Computed values

compound & space group & system & method & remark & result \\
\hline
alpha-quartz SiO$_{2}$ & P3$_{2}$21 & Ga$_{\mathrm{Si}}$-Mg$_{\mathrm{Si}}$ pair, defect charge of -1 & r²SCAN & - & Bader charge of one O atom 4.6 Å from the defect center -1.64 e \\
monoclinic ZrO2 & P21/c & Al on Zr's site next to Al on Zr's site, charge -2 & r²SCAN & - & Bader charge of one O atom 1.2 Å from the defect center -1.42 e; Bader charge of one O atom 2.0 Å from the defect center -1.39 e; Bader charge of one O atom 2.1 Å from the defect center -1.40 e; Bader charge of one O atom 2.4 Å from the defect center -1.38 e; Bader charge of one O atom 2.7 Å from the defect center -1.46 e; Bader charge of one Zr atom 2.8 Å from the defect center 2.64 e \\
OH-covered β-Ga$_{2}$O$_{3}$(010) (terminal hydroxyl density 5.8 nm⁻², bridging hydroxyl density 5.8 nm⁻²) & - & surface O atom (bonded to H and Ga, and to Zn of the adsorbate; level with the adsorbate-free surface's top heavy atom; one of 2 alike) beside the adsorbed product of the step O-ZnEt* + H2O → O-Zn(OH)* + C2H6 (earlier: ZnEt2 binds at O-H and loses Et as C2H6), coverage = 0.73/nm2 & r2SCAN on r2SCAN+rVV10 geometries & the product may have lower forms & ground-state QTAIM charge of O -1.26 e; QTAIM charge of O in the presence of the core hole, including the hole's charge -0.81 e; peak-to-peak variation of the initial-state oxygen 1s shift among like atoms 0.29 eV \\
hydroxyl-covered hexagonal La$_{2}$O$_{3}$(0001) bearing 10.0 OH groups per square nanometer & - & surface O atom (bonded to 2 H and 2 La; donating an H bond to Cl, donating an H bond to O; 0.2 Å above the adsorbate-free surface's top heavy atom) beside intact adsorbed HfCl4, coverage = 0.83/nm2 & r2SCAN on r2SCAN+rVV10 geometries & one of several forms of this termination; the surface is metastable, as it has a lower form; a bond of the surface opens; a little less sure, as it converged slowly & QTAIM charge of O in the presence of the core hole, including the hole's charge -0.86 e \\
sapphire (Al$_{2}$O$_{3}$) & - & Ge$_{\mathrm{Al}}$-Zn$_{\mathrm{Al}}$ pair, charge 0, atom: O with 2 Al at 1.84 to 1.86 Å, 1 Ge at 1.91 Å and 1 Zn at 2.26 Å, 1.9 Å from the defect & r²SCAN & - & O Bader charge q (ground state) -1.52 e; defect-induced change in the Bader charge on oxygen 0.16 e \\
dimerized Si(100) (2×1) fully covered by OH/H pairs, one per dimer, with the OH groups in line along one side of the row & - & surface O atom (bonded to Si, and to Hf of the adsorbate; 0.2 Å above the adsorbate-free surface's top heavy atom) beside reacted Hf(NEt2)4 (turned into C16H41HfN4 (with H from the slab, on O)), coverage = 0.42/nm2 & r2SCAN on r2SCAN+rVV10 geometries & the surface is metastable, as it has a lower form; other products may be lower & ground-state QTAIM charge of O -1.52 e; QTAIM charge of O in the presence of the core hole, including the hole's charge -0.90 e \\
surface-hydroxylated anatase TiO$_{2}$(001) (4.7 OH_t/nm²) & - & surface O atom (bonded to Ti, and to Zr of the adsorbate; level with the adsorbate-free surface's top heavy atom) beside reacted Zr(NMe2)4 (turned into C8H26N4Zr (with H2 from the slab, on O)), coverage = 0.78/nm2 & r2SCAN on r2SCAN+rVV10 geometries & the real surface's full reconstruction is left out; other products may be lower & ground-state QTAIM charge of O -1.14 e; QTAIM charge of O in the presence of the core hole, including the hole's charge -0.72 e \\
hafnon (HfSiO$_{4}$) & - & P$_{\mathrm{Si}}$-Vac$_{\mathrm{O}}$ pair, defect charge of -3 & r²SCAN & - & average partial charge from Bader analysis of 2 oxygen atoms 3.2 Å away from the defect center -1.48 e; Bader charge of one O atom 3.3 Å from the defect center -1.49 e; Bader charge of one Si atom 3.3 Å from the defect center 3.18 e; average partial charge from Bader analysis of 3 oxygen atoms 3.4 Å away from the defect center -1.50 e; Bader charge of one Si atom 3.4 Å from the defect center 3.18 e; Bader charge of one O atom 3.8 Å from the defect center -1.50 e \\
monoclinic HfO$_{2}$ & P2$_{1}$/c & In$_{\mathrm{Hf}}$-Ta$_{\mathrm{Hf}}$ pair, defect charge of 0 & r²SCAN & - & average partial charge from Bader analysis of 2 oxygen atoms 3.1 Å away from the defect center -1.34 e; Bader charge of one O atom 3.3 Å from the defect center -1.32 e; Bader charge of one O atom 3.4 Å from the defect center -1.33 e; Bader charge of one O atom 3.8 Å from the defect center -1.33 e; Bader charge of one O atom 3.9 Å from the defect center -1.34 e; Bader charge of one Hf atom 4.4 Å from the defect center 2.65 e \\
cubic Y2O3 & Ia-3 & Ge on Y's site next to N on O's site, charge 0, on the Y site with 6 O at 2.25 to 2.33 Å & r²SCAN & - & average partial charge from Bader analysis of 2 oxygen atoms 3.6 Å away from the defect center -1.47 e; Bader charge of one Y atom 3.6 Å from the defect center 2.20 e; Bader charge of one O atom 3.7 Å from the defect center -1.47 e; Bader charge of one Y atom 3.8 Å from the defect center 2.20 e; Bader charge of one O atom 4.0 Å from the defect center -1.47 e; Bader charge of one Y atom 4.9 Å from the defect center 2.20 e \\
(100)-oriented Si$_{0.5}$Ge$_{0.5}$ in the 2×1 dimer reconstruction with one chemisorbed Cl at every dimer atom & - & O atom (bonded to 2 Si of the surface; one of 2 alike) of reacted O2 (split into 2 × O (on Si)), coverage = 0.82/nm2 & r2SCAN on r2SCAN+rVV10 geometries & one random arrangement of the alloy; other products may be lower & ground-state QTAIM charge of O -1.63 e; QTAIM charge of O in the presence of the core hole, including the hole's charge -0.96 e; extra electrons in the adsorbate's Bader volumes with the core hole relative to the ground state (overestimate of charge transfer) 0.33; peak-to-peak variation of the initial-state oxygen 1s shift among like atoms 0.06 eV \\
TiN(001)/m-ZrO$_{2}$(010)/TiN(001) (+5.5 O/nm²) & - & O atom (bonded to 3 Zr at 2.02 to 2.12 Å; 3.5 Å from the defect's centre; 4.2 Å into the monoclinic ZrO2(010) from the electrode's outer plane) at interstitial F (2.1 Å into the monoclinic ZrO2(010) from the electrode's outer plane) in a stack & r²SCAN & one small model of the interface; includes a wider rearrangement of the stack & ground-state QTAIM charge of O -1.30 e; electron accumulation on the atom upon its core ionization, counted over bands within approx. 1 eV of the Fermi level 0.00 \\